Simulation summary

*SiCl3 → *SiCl2 + *Cl over Ru(0001) was studied in rev-vdW-DF2 (remark: not checked against measurements), where its ΔE of reaction with adsorbates at infinite separation equals -0.85 eV.

Within optB88-vdW//rev-vdW-DF2, MoOBr(a) → MoBr(a) + O(a) on the Si-terminated (110) face of Mo3Si (remark: this method puts whole depositions too far uphill) is found to have a ΔE of reaction with adsorbates at infinite separation of 0.31 eV.

Within rev-vdW-DF2//r2SCAN+rVV10, the reaction MoOCl4 → MoOCl3* + Cl* at a full inhibitor layer of butanethiol (bound by BuSH → C4H9S* + ½ H2; 5.9 per nm²), less one molecule per cell, on bare Mo(110) (1.54 nm² cell) (remark: not checked against measurements; the inhibitors move aside, over an unknown barrier) is found to have a reaction energy to the adsorbed products, relative to the separated reactants of -4.47 eV.

Within rev-vdW-DF2, CHNH2* → NH2* + CH* on the Ni/Si-terminated NiSi(010) surface (b < a < c) (remark: not checked against measurements) is found to have a ΔE of reaction with adsorbates at infinite separation of -0.50 eV.

The reaction Si2H6 → SiH3* + SiH3* (dissociative adsorption) on bare Ir(111) (1.02 nm² cell) was studied in RPBE//r2SCAN+rVV10 (remark: not checked against measurements; other bonds change too), where its reaction energy ΔE, separated reactants → product equals -3.40 eV.

The etch step *ReBr2 + *Br → ReBr3(g) (the Re is an adatom, and takes Br from the terrace) on Re(0001) with its terrace covered by 3.8 Br per nm² (simulation cell with a 1.05 nm² cross-section parallel to the surface) was studied in r2SCAN+rVV10 (remark: not checked against measurements), where its reaction energy to the most stable adsorbed product state found equals 0.70 eV.

Within r2SCAN+rVV10//rev-vdW-DF2, Al–Cl bond cleavage (Al(CH3CH(CH2)CH3)2Cl* → Al(CH3CH(CH2)CH3)2* + Cl*) on the Al/Rh termination of RhAl(110) (remark: this method puts whole depositions too far uphill; an adsorbate has partly split) is found to have a ΔE of reaction with adsorbates at infinite separation of -0.06 eV.

Within optB88-vdW//rev-vdW-DF2, the reaction MoO(NH3)Cl2* → MoO(NH2)Cl2* + H* on Mo/N-terminated β-Mo2N(001) (remark: this method puts whole depositions too far uphill) is found to have a ΔE of reaction with adsorbates at infinite separation of -1.03 eV.

The reaction Cl* + SiMe3(NMe2) → NMe2* + SiMe3Cl (SiMe3(NMe2) = (dimethylamino)trimethylsilane) on (101) face of α-cristobalite (SiO2) bearing 4.9 chlorine atoms per square nanometer (cell footprint 1.63 nm²) was studied in ωB97M-V//r2SCAN+rVV10 (remark: not checked against measurements), where its reaction energy to the adsorbed products, relative to the separated reactants equals -0.68 eV, its energy of the separated products relative to the separated reactants equals -0.40 eV, its overall energy change from isolated reactants to isolated products (with annealing of the surface) equals -0.52 eV and its product desorption energy equals 0.28 eV.

Within r2SCAN+rVV10//rev-vdW-DF2, the cyclo[C(CH2CH3)(SiCl2)CHCHCHCH](ad) → C2H5C5H4(ad) + SiCl2(ad) step on the mixed Ru/Si termination of CsCl-type RuSi(110) (remark: not checked against measurements) is found to have a ΔE of reaction with adsorbates at infinite separation of 0.05 eV.

Within rev-vdW-DF2, the elementary step SiH2N(CH3)2* + * → N(CH3)2* + SiH2* on Si-terminated NbSi2(10-12) (remark: not checked against measurements) is found to have a ΔE of reaction with adsorbates at infinite separation of -0.23 eV.

The reaction Ru(tmm)(CO)3 → Ru(tmm)(CO)2* + CO* (Ru(tmm)(CO)3 = tricarbonyl(trimethylenemethane)ruthenium) at a full inhibitor layer of HCOOH (bound by HCOOH → CHO2* + ½ H2; 5.6 per nm²) on bare (100) face of TiN (cell footprint 1.78 nm²) was studied in rev-vdW-DF2//r2SCAN+rVV10 (remark: not checked against measurements; a product has no bond to the surface, and might desorb), where its reaction energy to the adsorbed products, relative to the separated reactants equals 1.33 eV.